Calculated properties

GaRh6Nb5 (space group Immm, #71) by r2SCAN meta-GGA -> ρ × λ (worst axis) 39.4 ×10⁻¹⁶ Ω m²